Calculated properties

## hexagonal Al0.75Sc0.25N (layered, basal planes fixed flat) with site occupancies of 8.33% Si (cation) and 8.33% C (anion), stress-free, Al32Sc12Si4C4N44 SQS supercell, one configuration
r2SCAN+rVV10 results
effective coordination number of Al: 4.5
mean bond length of Al: 1.967 Å
effective coordination number of Si: 3.9
mean bond length of Si: 1.849 Å
effective coordination number of Sc: 4.8
mean bond length of Sc: 2.108 Å